formula, method, remark, result
non-crystalline Ti0.55Ta0.45O2.225, r2SCAN+rVV10, a learned potential made the glass, specific heat capacity in the harmonic approximation at 100 K 0.161 J/(g K); specific heat capacity in the harmonic approximation at 150 K 0.248 J/(g K); specific heat capacity in the harmonic approximation at 200 K 0.317 J/(g K); specific heat capacity in the harmonic approximation at 250 K 0.370 J/(g K); specific heat capacity in the harmonic approximation at room temperature 0.409 J/(g K); specific heat capacity in the harmonic approximation at 400 K 0.461 J/(g K)
non-crystalline Al0.75Ge0.2Zr0.05O1.625, r2SCAN+rVV10, a learned potential made the glass, specific heat capacity in the harmonic approximation at 100 K 0.208 J/(g K); specific heat capacity in the harmonic approximation at 150 K 0.353 J/(g K); specific heat capacity in the harmonic approximation at 200 K 0.479 J/(g K); specific heat capacity in the harmonic approximation at 250 K 0.582 J/(g K); specific heat capacity in the harmonic approximation at room temperature 0.663 J/(g K); specific heat capacity in the harmonic approximation at 400 K 0.775 J/(g K)
amorphous Ta64Al19Hf17 oxide, r2SCAN+rVV10, a learned potential made the glass, specific heat capacity in the harmonic approximation at 100 K 0.129 J/(g K); specific heat capacity in the harmonic approximation at 150 K 0.193 J/(g K); specific heat capacity in the harmonic approximation at 200 K 0.243 J/(g K); specific heat capacity in the harmonic approximation at 250 K 0.282 J/(g K); specific heat capacity in the harmonic approximation at room temperature 0.312 J/(g K); specific heat capacity in the harmonic approximation at 400 K 0.352 J/(g K)
a-Co60Fe29P11, DFT (r2SCAN), a learned potential made the glass, specific heat capacity in the harmonic approximation at 100 K 0.245 J/(g K); specific heat capacity in the harmonic approximation at 150 K 0.330 J/(g K); specific heat capacity in the harmonic approximation at 200 K 0.375 J/(g K); specific heat capacity in the harmonic approximation at 250 K 0.400 J/(g K); specific heat capacity in the harmonic approximation at room temperature 0.415 J/(g K); specific heat capacity in the harmonic approximation at 400 K 0.431 J/(g K)
amorphous In20Ge17Te63, r2SCAN+rVV10, a learned potential made the glass, specific heat capacity in the harmonic approximation at 500 K 0.214 J/(g K); specific heat capacity in the harmonic approximation at 600 K 0.214 J/(g K)
amorphous Ag15Se60Te25, r2SCAN+rVV10, a learned potential made the glass, specific heat capacity in the harmonic approximation at 100 K 0.207 J/(g K); specific heat capacity in the harmonic approximation at 150 K 0.233 J/(g K); specific heat capacity in the harmonic approximation at 200 K 0.244 J/(g K); specific heat capacity in the harmonic approximation at 250 K 0.250 J/(g K); specific heat capacity in the harmonic approximation at room temperature 0.253 J/(g K); specific heat capacity in the harmonic approximation at 400 K 0.257 J/(g K)
non-crystalline B35C56N9 (ρ = 2.720 g/cm³), r2SCAN+rVV10, a learned potential made the glass, specific heat capacity in the harmonic approximation at 500 K 1.39 J/(g K); specific heat capacity in the harmonic approximation at 600 K 1.55 J/(g K)
non-crystalline S7Sn8Te85, r2SCAN+rVV10, a learned potential made the glass, specific heat capacity in the harmonic approximation at 100 K 0.174 J/(g K); specific heat capacity in the harmonic approximation at 150 K 0.190 J/(g K); specific heat capacity in the harmonic approximation at 200 K 0.197 J/(g K); specific heat capacity in the harmonic approximation at 250 K 0.201 J/(g K); specific heat capacity in the harmonic approximation at room temperature 0.203 J/(g K); specific heat capacity in the harmonic approximation at 400 K 0.205 J/(g K)
amorphous Hf67Si27Al6 oxide, r2SCAN+rVV10, a learned potential made the glass, specific heat capacity in the harmonic approximation at 500 K 0.397 J/(g K); specific heat capacity in the harmonic approximation at 600 K 0.414 J/(g K)
a-B12Fe80Ge8, DFT (r2SCAN), a learned potential made the glass, specific heat capacity in the harmonic approximation at 100 K 0.234 J/(g K); specific heat capacity in the harmonic approximation at 150 K 0.325 J/(g K); specific heat capacity in the harmonic approximation at 200 K 0.376 J/(g K); specific heat capacity in the harmonic approximation at 250 K 0.406 J/(g K); specific heat capacity in the harmonic approximation at room temperature 0.426 J/(g K); specific heat capacity in the harmonic approximation at 400 K 0.448 J/(g K)
non-crystalline Ta0.94Ga0.06O2.44, r2SCAN+rVV10, a learned potential made the glass, specific heat capacity in the harmonic approximation at 500 K 0.353 J/(g K); specific heat capacity in the harmonic approximation at 600 K 0.367 J/(g K)
a-Co61Fe23P16, DFT (r2SCAN), a learned potential made the glass, specific heat capacity in the harmonic approximation at 100 K 0.240 J/(g K); specific heat capacity in the harmonic approximation at 150 K 0.329 J/(g K); specific heat capacity in the harmonic approximation at 200 K 0.377 J/(g K); specific heat capacity in the harmonic approximation at 250 K 0.404 J/(g K); specific heat capacity in the harmonic approximation at room temperature 0.421 J/(g K); specific heat capacity in the harmonic approximation at 400 K 0.439 J/(g K)
non-crystalline Si0.62Al0.38OxNy (N/(N+O) = 0.1), r2SCAN+rVV10, a learned potential made the glass, specific heat capacity in the harmonic approximation at 100 K 0.241 J/(g K); specific heat capacity in the harmonic approximation at 150 K 0.401 J/(g K); specific heat capacity in the harmonic approximation at 200 K 0.539 J/(g K); specific heat capacity in the harmonic approximation at 250 K 0.655 J/(g K); specific heat capacity in the harmonic approximation at room temperature 0.750 J/(g K); specific heat capacity in the harmonic approximation at 400 K 0.892 J/(g K)
amorphous C72B28 at 2.901 g/cm³, r2SCAN+rVV10, a learned potential made the glass, specific heat capacity in the harmonic approximation at 100 K 0.0907 J/(g K); specific heat capacity in the harmonic approximation at 150 K 0.236 J/(g K); specific heat capacity in the harmonic approximation at 200 K 0.418 J/(g K); specific heat capacity in the harmonic approximation at 250 K 0.612 J/(g K); specific heat capacity in the harmonic approximation at room temperature 0.800 J/(g K); specific heat capacity in the harmonic approximation at 400 K 1.12 J/(g K)
a-B27Fe73, DFT (r2SCAN), a learned potential made the glass, specific heat capacity in the harmonic approximation at 100 K 0.226 J/(g K); specific heat capacity in the harmonic approximation at 150 K 0.333 J/(g K); specific heat capacity in the harmonic approximation at 200 K 0.402 J/(g K); specific heat capacity in the harmonic approximation at 250 K 0.446 J/(g K); specific heat capacity in the harmonic approximation at room temperature 0.476 J/(g K); specific heat capacity in the harmonic approximation at 400 K 0.512 J/(g K)
non-crystalline Si0.5Y0.29La0.21O1.75, r2SCAN+rVV10, a learned potential made the glass, specific heat capacity in the harmonic approximation at 100 K 0.208 J/(g K); specific heat capacity in the harmonic approximation at 150 K 0.307 J/(g K); specific heat capacity in the harmonic approximation at 200 K 0.384 J/(g K); specific heat capacity in the harmonic approximation at 250 K 0.443 J/(g K); specific heat capacity in the harmonic approximation at room temperature 0.490 J/(g K); specific heat capacity in the harmonic approximation at 400 K 0.557 J/(g K)